the reaction HN(CH3)2* → N(CH3)2* + H* on Si-terminated ZrSi2(021) (axes c < a < b) was studied in r2SCAN+rVV10//rev-vdW-DF2 (remark: not checked against measurements), where its Δ_rE for separately adsorbed species equals -0.95 eV.

Within r2SCAN, a Ge vacancy near the interface of pseudomorphic Si0.75Ge0.25 on Si(001) (2.1 Å into the Si0.75Ge0.25 from interface 1, at a site bonded to 4 Si) (remark: one site in one model; a nearby site is lower; a lower state of another sort isn't counted; the same calculation in HSE06 missed its lab check) is found to have a (0/-1) charge transition level above the VBM of Si0.75Ge0.25 of 0.26 eV and a (-1/-2) charge transition level above the VBM of Si0.75Ge0.25 of 0.33 eV.

Within r2SCAN + T-matrix and Boltzmann transport, K(Al) in w-aluminium nitride (charge -2, defect conc. 1E20 cm-3, w/o free-carrier scattering) (remark: this method missed its lab check on dopants that give free carriers) is found to have an average phonon-defect relaxation rate 1/τ at 2 THz, mass mismatch only of 0.024 ns⁻¹, an average phonon-defect relaxation rate 1/τ at 3 THz, mass mismatch only of 0.13 ns⁻¹, an average phonon-defect relaxation rate 1/τ at 4 THz, mass mismatch only of 0.49 ns⁻¹, an average phonon-defect relaxation rate 1/τ at 6 THz, mass mismatch only of 4.7 ns⁻¹, an average phonon-defect relaxation rate 1/τ at 8 THz, mass mismatch only of 20 ns⁻¹ and an average phonon-defect relaxation rate 1/τ at 12 THz, mass mismatch only of 17 ns⁻¹.

Within transition-state theory on PBEsol, a single Cu adatom at a close-packed step of Ta(110) (remark: the same calculation in r2SCAN+rVV10 missed its lab check on barriers; the prefactor is assumed, and may be tenfold off) is found to have a per-path rate constant for interlayer exchange down the step at 25 °C of 3.3e-05 s⁻¹, a per-path rate constant for interlayer exchange down the step at 100 °C of 0.072 s⁻¹, a per-path rate constant for interlayer exchange down the step at 250 °C of 460 s⁻¹ and a per-path rate constant for interlayer exchange down the step at 400 °C of 59000 s⁻¹.

An ordered monolayer of the aminosilane C8H21NSi (O-H* + R-SiMe2(NMe2) → O-SiMe2R* + HNMe2, R = butyl) on hydroxyl-covered (0001) plane of α-phase Al2O3 with 15.3 × 10¹⁴ bridging OH groups per cm² (areal density 3.41 nm⁻², 2-molecule supercell) was studied in BEEF-vdW on rev-vdW-DF2 geometries (remark: not checked against measurements), where its ΔE_rxn per molecule (vs uncoated surface + gas, negative if favourable) equals 0.82 eV.

Within transition-state theory on rev-vdW-DF2//r2SCAN+rVV10, tricarbonyl(trimethylenemethane)ruthenium adsorbed on a full inhibitor layer of 3-hexyne (bound by hexyne + H* → C6H11*; 3.0 per nm²), less one molecule per cell, on hydroxylated monoclinic ZrO2(-111) with 4.5 bridging OH nm⁻² (1.33 nm² periodic slab, gas held at 10 Pa) (remark: not checked against measurements; the reference layer relaxed to a lower form; with estimated vibrations) is found to have a lg θ_eq for molecular adsorption at 250 °C, with no reactions considered of -10.9.

Within TASK on r2SCAN geometries, heavily doped SiGe (F-43m) with 3.12% substitution of Ge by Bi ([Bi] = 7.3×10²⁰ cm⁻³) (periodically doped ordered alloy, neutral impurities, r2SCAN cell parameters from before doping, excluding SOC) (remark: not checked against measurements) is found to have an electron Fermi energy (E_F − E_c) from the unperturbed host band structure at the same carrier concentration of 0.237 eV and a D(E_F) for rigid bands of the pure host at matched electron density of 4.6e+21 per eV per cm³.

the aqueous cleavage of the Si-Br bond of SiH2(SiH3)-Br (a cluster model of silicon after a halogen's etch) by acid hydrolysis with H3O⁺ (3 further explicit waters, etchant at 1 mol/L, associative path) was studied in LC-ωPBE-D3(BJ)/SMD//B3LYP-D4 (remark: this method missed its lab check; no saddle was found, so a constrained structure stands in for it; probably too high, as the hydronium must stay beside the bond), where its Gibbs energy of activation Δ‡G for TS1 measured from the isolated reactants (formation of the Si-O bond, 25 °C) equals 55.4 kJ mol⁻¹.

The O primary knock-on atom (PKA) in hafnium dioxide (baddeleyite structure, monoclinic angle β = 99°, a < b < c, 0 K, cell size 192 atoms, knock-on atom 4-coordinated by hafnium, initial kinetic energy 24.8 eV, directed about 3° from [010] and 48° from one of its outward bond vectors, recoil axis offset 0.4 Å from the oxygen atom 2.7 Å ahead, single simulation) was studied in r2SCAN molecular dynamics (remark: may be off, as a trajectory didn't conserve energy well), where its E_kin of the PKA at 27.67 fs equals 0.34 eV, its E_kin of the PKA at 41.95 fs equals 3.25 eV, its E_kin of the PKA at 61.78 fs equals 0.39 eV, its E_kin of the PKA at 95.37 fs equals 1.00 eV, its E_kin of the PKA at 140.69 fs equals 0.19 eV and its E_kin of the PKA at 208.19 fs equals 0.05 eV.

Within r2SCAN-D4//ωB97X-D3(BJ), the gas-phase dissociative electron attachment e⁻ + Ti(NH2)(NMe2)2 → Ti(NH2)(NMe2)⁻ + NMe2 (remark: not checked against measurements) is found to have a thermodynamic threshold (T = 0 K) of 3.22 eV.

Within r2SCAN-D4//ωB97X-D3(BJ), the gas-phase DEA channel AsH2(NH2) + e⁻ → AsH2 + NH2⁻ (remark: not checked against measurements) is found to have a thermodynamic threshold (T = 0 K) of 1.97 eV.

Within transition-state theory on HSE06-D3(BJ)//r2SCAN+rVV10, the reaction [C5H7O2]* + HfCp2Cl2 → Cl* + [C5H7O2]Hf(C5H5)2Cl (HfCp2Cl2 = dichlorobis(cyclopentadienyl)hafnium) at a full inhibitor layer of acetylacetone (enol) (bound by Hacac + NH2* → C5H7O2* + NH3; 3.4 per nm²), less one molecule per cell, on NH2/NH-terminated amorphous Si3N4 (4.3 NH2/nm², 4.3 NH/nm²) (1.16 nm² periodic slab, gas held at 10 Pa) (remark: not checked against measurements; a higher saddle may lie on the way; a spectator ligand has slipped on or left its metal; from a constrained structure, not a true saddle; its edge-sharing tetrahedra may be unusually reactive; one patch of a glass that a learned potential made; the slab has a lower form; with estimated vibrations) is found to have a log10 of the net rate per site in s⁻¹ at 150 °C, ignoring competing reactions of -38.4, a log10 of the net rate per site in s⁻¹ at 250 °C, ignoring competing reactions of -31.5 and a log10 of the net rate per site in s⁻¹ at 350 °C, ignoring competing reactions of -26.9.

gaseous PH2(OH) (name: hydroxyphosphine) was studied in ωB97M-V//ωB97X-D3(BJ), where its energy of the relaxed cation relative to the cation at the neutral geometry equals -0.80 eV.

Within LAK on r2SCAN geometries, an O atom (bonded to 2 Ga and 2 Zn; 3.50 Å from the defect) at an O vacancy (charge +2; the missing O was bonded to 1 In, 2 Ga and 1 Zn; nearest metals Ga at 2.2 Å, Ga at 2.2 Å, In at 2.3 Å, Zn at 2.7 Å and In at 3.3 Å) in amorphous-phase InGaZnO4 (remark: such values missed their lab check; a learned potential made the glass) is found to have a C_Q(¹⁷O) of 3.44 MHz.

The reaction Hf(NMe2)4 → Hf(NMe2)3* + NMe2* (Hf(NMe2)4 = tetrakis(dimethylamido)hafnium) at a full inhibitor layer of ethanol (bound by EtOH → C2H5O* + ½ H2; 5.9 per nm²) on clean (110) facet of Mo (1.54 nm² periodic slab, gas held at 10 Pa) was studied in transition-state theory on rev-vdW-DF2//r2SCAN+rVV10 (remark: not checked against measurements; a product has no bond to the surface, and might desorb; the product can fall back, so it assumes a further step that takes 1 s; with estimated vibrations), where its log10 of the net rate per site in s⁻¹ at 150 °C, ignoring competing reactions equals -39.8, its log10 of the net rate per site in s⁻¹ at 250 °C, ignoring competing reactions equals -35.9 and its log10 of the net rate per site in s⁻¹ at 350 °C, ignoring competing reactions equals -33.2.

The V(Si)-H(i) associate in beta-carborundum (3C polytype, charge -1, spin 1, about C3v symmetry, nucleus: H with 1 C at 1.10 Å, part of the defect, 2.5 Å from the atom with the most spin) was studied in PBEsol on HSE06 geometries, where its isotropic ¹H HFCC a_iso equals -0.44 MHz, its ¹H anisotropic hyperfine constant b (A∥ = a + 2b) equals 0.66 MHz and its spin density integrated over the atom's Voronoi cell equals 0.040 electrons.

Within RPBE on r2SCAN+rVV10 geometries, a short-circuited MoSi2(001)/Hf0.5Zr0.5O2(001)/MoSi2(001) capacitor with a ferroelectric Pca2_1 film and Si-terminated electrodes (8 cation planes thick, ordered alloy, tetragonal MoSi2 strained to fit the film, abrupt single-domain model, polarization counted from cubic fluorite) (remark: not checked against measurements) is found to have an out-of-plane electric field E_film (negative if opposed to the polarization P) of 3.7 MV/cm.

Within TASK on r2SCAN+rVV10 geometries, a shorted capacitor of polar (Pca21) Hf0.5Zr0.5O2 (001) between Ta-ended TaC(111) electrodes (8 cation planes thick, ordered alloy, rock-salt TaC strained to fit the film, abrupt single-domain model, polarization counted from cubic fluorite) (remark: the same calculation in HSE06 missed its lab check) is found to have a conduction-band offset from the electrode Fermi level (P away from the interface) of 1.37 eV, an electron barrier Φ_e at the interface with positive bound polarization charge of 1.99 eV, a Schottky barrier for holes Φ_Bp (P away from the contact) of 3.99 eV and a p-type SBH (polarization into the interface) of 3.37 eV.

Intact adsorbed benzene on Ir(111) with a quarter monolayer of O adsorbed at fcc hollows in a (2×2) pattern (adsorbate coverage of 0.98 per nm²) was studied in r2SCAN on r2SCAN+rVV10 geometries (remark: a bond of the surface opens), where its electron work function (EWF) with adsorbate equals 4.72 eV.

NaAuIn2 (Cmcm) (r2SCAN structure, axes a < c < b) was studied in LAK, where its average Fermi velocity equals 8.79 ×10⁵ m/s.

gaseous MoOF2 (name: difluorooxomolybdenum) was studied in B2GP-PLYP-D3(BJ)//ωB97X-D3(BJ) (remark: not checked against measurements), where its vertical ionization potential equals 9.95 eV, its adiabatic ionisation potential (AIP) equals 9.41 eV, its EA_v equals 1.55 eV, its EA (adiabatic) equals 1.66 eV and its anion vertical detachment energy equals 1.72 eV.

Within PBEsol ΔSCF on r2SCAN+rVV10 geometries, an N atom (in C4H12N2Si; bonded to 2 C and Si) of the adsorbed product of the step O-SiH(NMe2)2* + H → O-Si(NMe2)2* + H2 (earlier: SiH(NMe2)3 binds at O-H and loses NMe2 as HNMe2) on (101)-oriented α-cristobalite SiO2 with a single-silanol surface concentration of 4.9 × 10¹⁴ cm⁻² (adsorbate coverage of 0.61 per nm²) (remark: not checked against measurements; the product may have lower forms) is found to have a N 1s core-level shift relative to N bonded to 2 C and Si in gas-phase SiH(NMe2)3 of 0.35 eV.

Within PBEsol, the Ta(Cu)-V(Cu) associate in copper (Fm-3m, #225) (at the energy minimum of the migration path) (remark: a rival form or path lies close; this method missed its lab check) is found to have a lowest principal value of the force dipole tensor (positive when it dilates the crystal) of 0.1 eV, an intermediate eigenvalue of the elastic dipole tensor (positive for lattice expansion) of 3.1 eV and an elastic dipole tensor, max. principal value (> 0 for expansion) of 4.4 eV.

the gas-phase ion-pair formation e⁻ + 4-MeC6H4NH2 → C7H8N⁺ (SMILES Cc1ccc([NH])cc1) + H⁻ + e⁻ (parent molecule: 4-methylaniline) was studied in r2SCAN-D4//ωB97X-D3(BJ) (remark: not checked against measurements), where its thermodynamic threshold (T = 0 K) equals 10.66 eV.